Computed values

Q: What does PBE give for rock-salt TiN (biaxially strained by +1.5% in the (001) plane, cell otherwise fixed)?
A: The electronic DOS in a window of about ±0.2 eV centered on the Fermi energy is 0.448 states/eV per atom, the mean magnitude of the group velocity on the Fermi surface is 6.712 10⁵ m/s, the strain energy E<sub>s</sub> is 8.548 meV/atom and the average of the two in-plane principal stresses (tension taken as positive) is 9.515 GPa.

Task: estimate the PBEsol result for GaSbSTe<sub>2</sub> in Pm (remark: doubtful).
Answer: electronic DOS in a window of about ±0.2 eV centered on the Fermi energy 0.129 states/eV per atom

Task: estimate the PBEsol result for CaCoNiP<sub>2</sub> in I-4m2 (+1.2% uniaxial strain parallel to [001]).
Answer: electronic DOS in a window of about ±0.2 eV centered on the Fermi energy 0.713 states/eV per atom, spin polarisation near the Fermi level -30.34 %, maximum site-projected spin moment 0.545 Bohr magnetons, strain energy E<sub>s</sub> 0.940 meV/atom and uniaxial stress (+ tensile, − compressive) 1.932 GPa

Q: What does LDA give for CoNi<sub>2</sub>Ag<sub>3</sub> in Cm?
A: The electronic DOS in a window of about ±0.2 eV centered on the Fermi energy is 1.585 states/eV per atom, the spin polarisation near the Fermi level is -75.72 % and the maximum site-projected spin moment is 1.663 Bohr magnetons.

Q: What does WC give for FeIrPt₂ in Fm-3m, no. 225?
A: The electronic DOS in a window of about ±0.2 eV centered on the Fermi energy is 1.236 states/eV per atom, the mean magnitude of the group velocity on the Fermi surface is 2.966 10⁵ m/s, the spin polarisation near the Fermi level is -7.31 % and the maximum site-projected spin moment is 2.983 Bohr magnetons.

Q: What does PBE give for IrPt2 in Immm?
A: The electronic DOS in a window of about ±0.2 eV centered on the Fermi energy is 1.737 states/eV per atom and the mean magnitude of the group velocity on the Fermi surface is 3.543 10⁵ m/s.

Task: estimate the revTPSS result for Ge7C in P3m1 (+1.6% biaxial strain in the (0001) plane, other dimensions held) (remark: doubtful: the k-mesh, or the interpolation on it, may be too coarse).
Answer: electronic DOS in a window of about ±0.2 eV centered on the Fermi energy 0.096 states/eV per atom

Q: What does PBEsol give for NaAg<sub>4</sub>Sb<sub>2</sub> in R-3m (uniaxial [1-100] strain of +3%, laterally clamped)?
A: The electronic DOS in a window of about ±0.2 eV centered on the Fermi energy is 0.295 states/eV per atom, the strain energy E<sub>s</sub> is 5.799 meV/atom and the uniaxial stress (+ tensile, − compressive) is 2.788 GPa.

Q: What does PBE give for Cu<sub>2</sub>Ag<sub>5</sub>In<sub>3</sub> in Pm (external pressure of 1.5 GPa)?
A: The electronic DOS in a window of about ±0.2 eV centered on the Fermi energy is 0.327 states/eV per atom.

Experiment gives Ta (Im-3m) a shear modulus of 68.65 GPa, a Young's modulus of 186 GPa (wire), a C11 of 267 GPa (bcc) and a C12 of 161 GPa (bcc, single crystal, 298 K).
Q: What does vdW-DF-cx give for bcc Ta?
A: The electronic DOS in a window of about ±0.2 eV centered on the Fermi energy is 1.316 states/eV per atom, the mean magnitude of the group velocity on the Fermi surface is 6.104 10⁵ m/s, the G<sub>Hill</sub> is 71.76 GPa, the VRH-averaged elastic modulus E is 193.2 GPa, the elastic tensor component C<sub>11</sub> is 289.1 GPa and the elastic tensor component C<sub>12</sub> is 170.1 GPa.

Q: What does PBEsol give for V<sub>5</sub>CN<sub>4</sub> in R-3m (external pressure of 9 GPa)?
A: The electronic DOS in a window of about ±0.2 eV centered on the Fermi energy is 0.700 states/eV per atom.

Task: estimate the PBE+D4 result for NaAgB<sub>2</sub> in P-6m2 (external pressure of 6 GPa).
Answer: electronic DOS in a window of about ±0.2 eV centered on the Fermi energy 0.132 states/eV per atom

Task: estimate the PBEsol result for Mn<sub>3</sub>NiN in Pm-3m (+0.75% uniaxial strain parallel to [001]) (remark: doubtful).
Answer: electronic DOS in a window of about ±0.2 eV centered on the Fermi energy 1.015 states/eV per atom

Task: estimate the RPBE result for MnFeNi<sub>6</sub> in P4/mmm (+2% equibiaxial strain in (001)).
Answer: electronic DOS in a window of about ±0.2 eV centered on the Fermi energy 0.683 states/eV per atom, spin polarisation near the Fermi level -45.99 % and maximum site-projected spin moment 3.491 Bohr magnetons

Q: What does PBE give for HfCoNi<sub>2</sub>Si<sub>4</sub> in Pm (+1.6% uniaxial strain parallel to [100])?
A: The electronic DOS in a window of about ±0.2 eV centered on the Fermi energy is 0.523 states/eV per atom, the strain energy E<sub>s</sub> is 1.420 meV/atom and the uniaxial stress (+ tensile, − compressive) is 2.075 GPa.

Task: estimate the PBE result for Li2Cu2MoS4 in I-42m.
Answer: electronic DOS in a window of about ±0.2 eV centered on the Fermi energy 0.323 states/eV per atom and spin polarisation near the Fermi level 79.82 %